Computed values

TaSiGe₂ (space group P4̄m2) was studied in SCAN, where its calculated E_gap equals 0.00 eV.